Calculated properties

1. Si2ON2 (space group Cmc21), interstitial Al: G₀W₀@r²SCAN + r²SCAN relaxation energies (remark: a lower state may be missing; the guest may have taken a host atom's site; the host's gap may be too narrow; not converged with the cell's size; not checked against measurements) trap level E$_t$ − E$_v$ (+1/0) 4.42 eV
2. ordered Mg$_{0.5}$Zn$_{0.5}$O (space group Pmc2$_1$), substitutional cobalt impurity at the zinc site, alloy with an ordered atomic arrangement: DD-RSH-CAM (remark: less sure for a partly filled d or f shell; a charge may not be stable; the host's gap may be too wide; this method missed its lab check) trap level E$_t$ − E$_v$ (+2/+1) 0.05 eV, trap depth E$_c$ − E$_t$ (+2/+1) 5.68 eV
3. monoclinic ZrO2 (space group P21/c), Nb on Zr's site next to Sr on Zr's site, in its lowest form at each charge: DD-r²SCAN (remark: its two charges lie on unlike sites or axes; not checked against measurements) trap level E$_t$ − E$_v$ (-1/-2) 4.58 eV, dε(-1/-2)/dP, referenced to the VBM 14 meV/GPa, pressure coefficient of E$_C$ − ε(-1/-2) -12 meV/GPa
4. CaF2 (space group Fm-3m), interstitial H, net spin 1 μB at charge 0 and 0 μB at charge -1: DFT (r2SCAN) (remark: one charge is never the lowest (negative U); this method missed its lab check) trap level E$_t$ − E$_v$ (0/-1) 4.67 eV, trap depth E$_c$ − E$_t$ (0/-1) 3.37 eV
5. alpha-Al2O3 (space group R-3c), interstitial W, net spin 2 μB at charge +2 and 1 μB at charge +1: DFT (r2SCAN) (remark: this method missed its lab check) trap level E$_t$ − E$_v$ (+2/+1) 4.71 eV, trap depth E$_c$ − E$_t$ (+2/+1) 2.44 eV
6. cubic Sc$_2$O$_3$ (space group Ia$\bar{3}$), substitutional silver impurity at the scandium site, 8a site, CN = 6 (O), d$_{avg}$ = 2.12 Å: hybrid DFT (HSE06) (remark: less sure for a partly filled d or f shell; the host's gap may be too narrow) trap level E$_t$ − E$_v$ (-1/-2) 2.62 eV, trap depth E$_c$ − E$_t$ (-1/-2) 3.09 eV
7. ordered Mg$_{0.75}$Cd$_{0.25}$Te (space group P$\bar{4}$3m), substitutional chromium impurity at the cadmium site, alloy with an ordered atomic arrangement: DD-RSH-CAM (remark: spin-orbit coupling matters here, and is left out; less sure for a partly filled d or f shell; this method missed its lab check) trap level E$_t$ − E$_v$ (0/-1) 2.51 eV, trap depth E$_c$ − E$_t$ (0/-1) 0.84 eV
8. Pb$_2$ZrTiO$_6$ (lead zirconium titanium oxide) (space group R3m), iron interstitial: DD-RSH-CAM (remark: a lower state may be missing; less sure for a partly filled d or f shell; this method missed its lab check) trap level E$_t$ − E$_v$ (+5/+3) 0.40 eV, trap depth E$_c$ − E$_t$ (+5/+3) 4.02 eV, trap level E$_t$ − E$_v$ (+3/+2) 2.36 eV, trap depth E$_c$ − E$_t$ (+3/+2) 2.05 eV, trap level E$_t$ − E$_v$ (+2/0) 3.21 eV, trap depth E$_c$ − E$_t$ (+2/0) 1.21 eV
9. 4H-SiC (space group P6$_3$mc), defect pair of a carbon-on-silicon antisite and a substitutional fluorine impurity at the carbon site, hexagonal (h) Si site and quasicubic (k) C site, spin moment 0 μB (q = +3) and 1 μB (q = +2), metastable at q = +3: DD-r²SCAN trap level E$_t$ − E$_v$ (+3/+2) 0.93 eV, trap depth E$_c$ − E$_t$ (+3/+2) 2.58 eV
10. ordered Ga$_{0.25}$Al$_{0.75}$P (space group P$\bar{4}$3m), substitutional rhodium impurity at the aluminum site, alloy with an ordered atomic arrangement: G₀W₀@r²SCAN + r²SCAN relaxation energies (remark: less sure for a partly filled d or f shell; not converged with the cell's size; not checked against measurements) trap level E$_t$ − E$_v$ (+2/+1) 0.35 eV
11. S on Se's site in free-standing monolayer GeSe (puckered): r²SCAN+rVV10 (remark: the same atoms are lower as another defect; an unsure charge correction; such values missed their lab check) trap level E$_t$ − E$_v$ (0/-2) 2.12 eV, trap depth E$_c$ − E$_t$ (0/-2) -0.51 eV, vacuum-aligned ε(0/-2) -2.87 eV
12. monoclinic HfO2 (space group P21/c), interstitial W, net spin 0 μB at charge +6 and 1 μB at charge +5: DD-r²SCAN (remark: an unsure charge correction) trap level E$_t$ − E$_v$ (+6/+5) 1.29 eV, trap depth E$_c$ − E$_t$ (+6/+5) 5.29 eV
13. diamond (C), substitutional iodine impurity: r²SCAN with HSE06 band edges (remark: an unsure finite-size correction; the host's gap may be too narrow) trap level E$_t$ − E$_v$ (+3/+2) 0.79 eV, trap depth E$_c$ − E$_t$ (+3/+2) 4.51 eV, trap level E$_t$ − E$_v$ (+2/+1) 2.01 eV, trap depth E$_c$ − E$_t$ (+2/+1) 3.29 eV
14. niobium atom replacing selenium in a free-standing 2H-MoSe$_2$ monolayer: r²SCAN+rVV10+SOC (remark: such values missed their lab check) trap level E$_t$ − E$_v$ (+1/0) 0.62 eV, trap depth E$_c$ − E$_t$ (+1/0) 0.84 eV, vacuum-aligned ε(+1/0) -4.86 eV, trap level E$_t$ − E$_v$ (0/-1) 1.57 eV, trap depth E$_c$ − E$_t$ (0/-1) -0.11 eV, vacuum-aligned ε(0/-1) -3.91 eV
15. alpha-quartz GeO$_2$ (space group P3$_1$21), defect pair of a substitutional aluminum impurity at the germanium site and a substitutional fluorine impurity at the oxygen site, lowest-energy configuration for each charge state: DD-r²SCAN (remark: its two charges lie on unlike sites or axes; not checked against measurements) trap level E$_t$ − E$_v$ (+1/0) 1.82 eV, dε(+1/0)/dP, referenced to the VBM 15 meV/GPa, pressure coefficient of E$_C$ − ε(+1/0) 32 meV/GPa
16. 2H-AlN, defect pair of a substitutional hafnium impurity at the aluminum site and a nitrogen vacancy, lowest-energy configuration for each charge state: DD-r²SCAN (remark: not checked against measurements) trap level E$_t$ − E$_v$ (0/-1) 4.90 eV, dε(0/-1)/dP, referenced to the VBM 8 meV/GPa, pressure coefficient of E$_C$ − ε(0/-1) 36 meV/GPa
17. cubic In$_2$O$_3$, substitutional yttrium impurity at the indium site, In sublattice position coordinated by 6 O atoms, mean separation 2.19 Å, total spin magnetization 1 μB (charge state +1), 0 μB (charge state 0): DD-r²SCAN (remark: the host itself traps this carrier about as well) trap level E$_t$ − E$_v$ (+1/0) 0.62 eV, trap depth E$_c$ − E$_t$ (+1/0) 2.90 eV
18. wurtzite CdS, substitutional vanadium impurity at the cadmium site: hybrid DFT (HSE06) (remark: less sure for a partly filled d or f shell; this method missed its lab check) trap level E$_t$ − E$_v$ (+1/0) 1.79 eV, trap depth E$_c$ − E$_t$ (+1/0) 0.44 eV
19. zinc-blende BN, boron vacancy, overall spin moment 3 μB when the defect charge is 0, 2 μB when it is -1: hybrid DFT (HSE06) trap level E$_t$ − E$_v$ (0/-1) 2.24 eV, trap depth E$_c$ − E$_t$ (0/-1) 3.55 eV
20. ordered Sc$_{0.125}$Al$_{0.875}$N (space group Cm), substitutional gold impurity at the aluminum site, ordered alloy, Wyckoff position 2a, coordinated by 4 N at an average distance of 1.91 Å: hybrid DFT (HSE06) (remark: spin-orbit coupling matters here, and is left out; less sure for a partly filled d or f shell; the host's gap may be too narrow) trap level E$_t$ − E$_v$ (+1/0) 1.17 eV, trap depth E$_c$ − E$_t$ (+1/0) 4.18 eV, trap level E$_t$ − E$_v$ (0/-1) 1.91 eV, trap depth E$_c$ − E$_t$ (0/-1) 3.43 eV, trap level E$_t$ − E$_v$ (-1/-2) 2.48 eV, trap depth E$_c$ − E$_t$ (-1/-2) 2.87 eV
21. cubic GaSb, antimony-on-gallium antisite, overall spin moment 1 μB when the defect charge is +1, 0 μB when it is 0: hybrid DFT (HSE06) trap level E$_t$ − E$_v$ (+1/0) 0.66 eV, trap depth E$_c$ − E$_t$ (+1/0) 0.10 eV
22. Mg on S's site in free-standing monolayer 2H-MoS2: hybrid DFT (HSE06) (remark: such values missed their lab check) trap level E$_t$ − E$_v$ (+2/+1) -0.37 eV, trap depth E$_c$ − E$_t$ (+2/+1) 2.59 eV, vacuum-aligned ε(+2/+1) -6.75 eV, trap level E$_t$ − E$_v$ (+1/0) 0.60 eV, trap depth E$_c$ − E$_t$ (+1/0) 1.62 eV, vacuum-aligned ε(+1/0) -5.77 eV
23. C-type Y$_2$O$_3$, hydrogen interstitial, overall spin moment 0 μB when the defect charge is +1, 1 μB when it is 0: HISS (remark: one charge is never the lowest (negative U); this method missed its lab check) trap level E$_t$ − E$_v$ (+1/0) 5.79 eV, trap depth E$_c$ − E$_t$ (+1/0) 0.63 eV
24. beta-Si$_3$N$_4$, defect pair of a substitutional titanium impurity at the silicon site and a nitrogen vacancy, lowest-energy configuration for each charge state: DFT (r2SCAN) (remark: not checked against measurements) trap level E$_t$ − E$_v$ (0/-1) 2.28 eV, dε(0/-1)/dP, referenced to the VBM 12 meV/GPa, pressure coefficient of E$_C$ − ε(0/-1) 3 meV/GPa
25. extra Ni atom in amorphous sp²-bonded BN, mean of per-cell minimum-energy sites: r²SCAN+rVV10 on r²SCAN geometries (remark: not checked against measurements; the glass is a bond-switching model; inside a band) trap level E$_t$ − E$_v$ (+2/+1) -0.03 eV
26. adsorbed Ni adatom on a free-standing pentagonal PdS$_2$ sheet one layer thick: r²SCAN+rVV10 (remark: the carrier is lower when delocalised; such values missed their lab check) trap level E$_t$ − E$_v$ (+1/0) -0.73 eV, trap depth E$_c$ − E$_t$ (+1/0) 2.16 eV, vacuum-aligned ε(+1/0) -6.48 eV
27. quartz (SiO$_2$) (space group P3$_2$21), defect pair of a substitutional gallium impurity at the silicon site and a substitutional zirconium impurity at the silicon site, overall spin moment 1 μB when the defect charge is 0, 0 μB when it is -1: DFT (r2SCAN) (remark: the pair isn't bound at some charges; this method missed its lab check) trap level E$_t$ − E$_v$ (0/-1) 0.96 eV, trap depth E$_c$ − E$_t$ (0/-1) 5.65 eV
28. beta-Ga$_2$O$_3$, defect pair of a substitutional carbon impurity at the oxygen site and a hydrogen interstitial, O sublattice position coordinated by 3 Ga atoms, mean separation 1.91 Å, total spin magnetization 1 μB (charge state 0), 0 μB (charge state -1): DD-r²SCAN (remark: one charge is never the lowest (negative U)) trap level E$_t$ − E$_v$ (0/-1) 3.26 eV, trap depth E$_c$ − E$_t$ (0/-1) 2.28 eV
29. interstitial V in amorphous Si$_3$N$_4$, mean of per-cell minimum-energy sites: DD-PBE0 on r²SCAN geometries (remark: not checked against measurements; a learned potential made the glass; the guest binds to a flaw of the glass in some cells) trap level E$_t$ − E$_v$ (+3/+2) 1.42 eV, trap level E$_t$ − E$_v$ (+2/0) 2.42 eV
30. ferroelectric LiNbO3 (space group R3c), Bi on Li's site: G₀W₀@r²SCAN + r²SCAN relaxation energies (remark: spin-orbit coupling matters here, and is left out; an unsure finite-size correction; the host's gap is unsure; not converged with the cell's size; not checked against measurements) trap level E$_t$ − E$_v$ (+4/+2) 1.87 eV
31. diamond cubic Si (space group Fd-3m), Bi on Si's site next to interstitial N, in its lowest form at each charge: hybrid DFT (HSE06) trap level E$_t$ − E$_v$ (+1/0) 0.36 eV, dε(+1/0)/dP, referenced to the VBM 6 meV/GPa, pressure coefficient of E$_C$ − ε(+1/0) -24 meV/GPa
32. ferroelectric TaLiO$_3$ (space group R3c), silver interstitial: G₀W₀@r²SCAN + r²SCAN relaxation energies (remark: a lower state may be missing; less sure for a partly filled d or f shell; an unsure finite-size correction; the carriers may be the host's own; a charge may not be stable; the host's gap is unsure; the guest may have taken a host atom's site; not converged with the cell's size; not checked against measurements) trap level E$_t$ − E$_v$ (+5/+4) 0.79 eV